Simulation summary

r2SCAN+rVV10 run on (101) surface of α-cristobalite SiO2 with a single-silanol density of 4.9 nm⁻², surface O atom (bonded to H and Si, and to Y of the adsorbate; 0.1 Å above the adsorbate-free surface's top heavy atom) beside intact adsorbed YCp3, adsorption density 0.61 nm⁻² finished: O-H bond distance = 0.97 Å, O-Si bond distance = 1.64 Å, r(O_surf–Y_ads) = 2.48 Å